ωB97X-D3(BJ) run on complex between the products Pt(CH3O)3F3 and HF of the gas-phase Pt(CH3O)2F4 + CH3OH protolysis, multiplicity = 3 finished: S_rel (298 K, 1 bar, separated reactants as zero) = -141.6 J/(mol K), total Hirshfeld charge of the reactant 1 fragment = -0.32 e, sum of atomic spin populations over the first reactant = 1.13
ωB97X-D3(BJ) run on reactant complex of the gas-phase ligand exchange Ti(N(CH3)2)3Cp + Zn(C2H5)2 → Ti(N(CH3)2)2(C2H5)Cp + Zn(N(CH3)2)(C2H5), singlet spin state finished: S_rel (298 K, 1 bar, separated reactants as zero) = -226.5 J/(mol K), additional inter-reactant N–Zn bond distance = 2.37 Å, bond order (Mayer) of the additional N···Zn bonding interaction between the reactants = 0.13, total Hirshfeld charge of the reactant 1 fragment = 0.24 e
ωB97X-D3(BJ) run on the product complex of the gas-phase ligand exchange Mo((CH3)3CN)2(N(CH3)2)2 + BH3 → MoH((CH3)3CN)2(N(CH3)2) + BH2N(CH3)2, singlet finished: S_rel (298 K, 1 bar, separated reactants as zero) = -204.8 J/(mol K), additional inter-reactant N–B bond distance = 1.59 Å, bond order (Mayer) of the additional N···B bonding interaction between the reactants = 0.73, total Hirshfeld charge of the reactant 1 fragment = 0.32 e
ωB97X-D3(BJ) run on gas-phase adduct of TaI5 with H2O2 preceding protonolysis to Ta(OOH)I4 and HI, singlet spin state finished: S_rel (298 K, 1 bar, separated reactants as zero) = -155.4 J/(mol K), total Hirshfeld charge of the reactant 1 fragment = -0.11 e
ωB97X-D3(BJ) run on reactant complex of the gas-phase abstraction Rh(acac)(cod) + CH3 → Rh(CH3C(O)CHC(CH2)O)(cod) + CH4, doublet; acac: acetylacetonate, cod: 1,5-cyclooctadiene finished: S_rel (298 K, 1 bar, separated reactants as zero) = -140.5 J/(mol K), additional inter-reactant Rh–C bond distance = 2.03 Å, bond order (Mayer) of the additional Rh···C bonding interaction between the reactants = 1.03, total Hirshfeld charge of the reactant 1 fragment = 0.19 e, sum of atomic spin populations over the first reactant = 0.98
ωB97X-D3(BJ) run on product complex of the gas-phase protolysis Rh(C2H4)2(acac) + HBr → Rh(C2H4)2Br + Hacac, singlet; Hacac: acetylacetone (enol), acac: acetylacetonate finished: S_rel (298 K, 1 bar, separated reactants as zero) = -129.5 J/(mol K), total Hirshfeld charge of the reactant 1 fragment = 0.22 e
ωB97X-D3(BJ) run on the reactant complex of the gas-phase protolysis V(N(CH3)2)4 + HCOOH → V(N(CH3)2)3(HCOO) + HN(CH3)2, doublet finished: S_rel (298 K, 1 bar, separated reactants as zero) = -157.2 J/(mol K), total Hirshfeld charge of the reactant 1 fragment = 0.13 e, sum of atomic spin populations over the first reactant = 1.00
ωB97X-D3(BJ) run on reactant complex of the gas-phase reaction HfCpCl3 + Si(OH)3(Si(OH)3) → Hf(Si(OH)3)Cl3 + Si(OH)3(cyclo[CHCHCHCHCH]), singlet; second reactant: a molecular model of an oxygen vacancy, which is an Si-Si bond; surface modeled: silica finished: S_rel (298 K, 1 bar, separated reactants as zero) = -231.8 J/(mol K), d(Hf–O) of the shorter extra bond linking the two reactants = 2.32 Å, MBO(Hf–O) for the shorter additional inter-reactant bond = 0.40, Hf···O separation in the longer of the additional bonds joining the reactants = 2.34 Å, bond order (Mayer) of the longer extra hafnium–oxygen bond joining the two reactants = 0.33, total Hirshfeld charge of the reactant 1 fragment = -0.20 e